First-principles data

Q: What does r2SCAN+rVV10 give for hexagonal CuB9N9I (P-6)?
A: The calculated band gap is 1.87 eV.